Calculated properties

| Compound | Case | Functional | Remark | Enthalpy at 298 K with respect to the infinitely separated reactants [kJ/mol] |
|---|---|---|---|---|
| product adduct in the gas-phase ligand-exchange reaction of RhCl(PF3)2 with SiH(CH3)3 to give RhH(PF3)2 and SiCl(CH3)3 | in the singlet electronic state | ωB97M-V//ωB97X-D3(BJ) | not checked against measurements | -113.3 |